First-principles data

* TaC (Fm-3m, no. 225), in tension along [100], other stresses relaxed: r²SCAN (remark: past the first instability in r2SCAN) strain energy (at 5% tensile strain) 51.6 meV/atom
* ScN (Fm-3m), in tension along [110], other stresses relaxed: r²SCAN (remark: past the first instability in r2SCAN) strain energy (at 22.5% tensile strain) 456.6 meV/atom, strain energy (at 25% tensile strain) 535.1 meV/atom, strain energy (at 27.5% tensile strain) 614.7 meV/atom, strain energy (at 30% tensile strain) 694.9 meV/atom, strain energy (at 32.5% tensile strain) 774.9 meV/atom, strain energy (at 35% tensile strain) 854.4 meV/atom
* TaAl3 (I4/mmm, no. 139), D022 structure, in hydrostatic tension: r²SCAN strain energy (at 0.8% mean linear strain) 4.0 meV/atom, strain energy (at 2% mean linear strain) 23.9 meV/atom, strain energy (at 4% mean linear strain) 89.7 meV/atom, strain energy (at 6% mean linear strain) 190.2 meV/atom, strain energy (at 8% mean linear strain) 318.6 meV/atom, strain energy (at 10% mean linear strain) 469.4 meV/atom
* ZrO2 (P2_1/c, no. 14), baddeleyite structure, axes a < b < c, β = 99°, in tension along [001], other stresses relaxed: r²SCAN strain energy (at 1% tensile strain) 0.7 meV/atom, strain energy (at 2.5% tensile strain) 4.6 meV/atom, strain energy (at 3.8% tensile strain) 10.9 meV/atom, strain energy (at 5% tensile strain) 19.9 meV/atom, strain energy (at 6.2% tensile strain) 31.3 meV/atom, strain energy (at 7.5% tensile strain) 44.4 meV/atom
* TiAl3 (I4/mmm, no. 139), D022 structure, in shear on (001) along [010], other stresses relaxed: r²SCAN strain energy (at 21% shear strain) 194.1 meV/atom, strain energy (at 22.8% shear strain) 220.1 meV/atom, strain energy (at 23.6% shear strain) 232.4 meV/atom, strain energy (at 24.1% shear strain) 236.8 meV/atom
* LiTaO3 (R3c, no. 161), LiNbO3-type structure, in biaxial tension in (0001), equal strains in the plane, free along its normal: r²SCAN (remark: the structure may change to another form before the highest stress; past the first instability in r2SCAN) strain energy (at 23% biaxial strain) 514.1 meV/atom, strain energy (at 23.5% biaxial strain) 534.1 meV/atom, strain energy (at 24% biaxial strain) 550.3 meV/atom
* TiAl (P4/mmm, no. 123), L10 structure, in compression along [001], other stresses relaxed: r²SCAN (remark: past the first instability in r2SCAN) strain energy (at 12% compressive strain) 73.1 meV/atom, strain energy (at 14% compressive strain) 94.7 meV/atom
* Cu (Fm-3m), ordered alloy with Be on 1 of 16 Cu sites, neutral Cu15Be cell of symmetry Im-3m, in tension along [110], other stresses relaxed: r²SCAN strain energy (at 1% tensile strain) 0.5 meV/atom, strain energy (at 2.5% tensile strain) 2.8 meV/atom, strain energy (at 5% tensile strain) 9.5 meV/atom, strain energy (at 6.2% tensile strain) 13.4 meV/atom, strain energy (at 7.5% tensile strain) 17.3 meV/atom, strain energy (at 10% tensile strain) 23.9 meV/atom
* Ge (Fd-3m, no. 227), ordered alloy with arsenic at a site fraction x = 1/16 on the germanium sublattice, neutral Ge15As cell of symmetry F-43m, in tension along [111], other stresses relaxed: r²SCAN strain energy (at 1% tensile strain) 0.6 meV/atom, strain energy (at 2.5% tensile strain) 4.3 meV/atom, strain energy (at 5% tensile strain) 18.0 meV/atom, strain energy (at 7.5% tensile strain) 39.9 meV/atom, strain energy (at 10% tensile strain) 69.4 meV/atom, strain energy (at 12.5% tensile strain) 105.2 meV/atom
* BeSe (F-43m, no. 216), in shear on (111) along [1-10], other stresses relaxed: r²SCAN strain energy (at 21% shear strain) 103.2 meV/atom, strain energy (at 24.5% shear strain) 136.5 meV/atom, strain energy (at 28% shear strain) 172.9 meV/atom, strain energy (at 31.5% shear strain) 211.5 meV/atom, strain energy (at 35% shear strain) 251.5 meV/atom, strain energy (at 36.8% shear strain) 272.4 meV/atom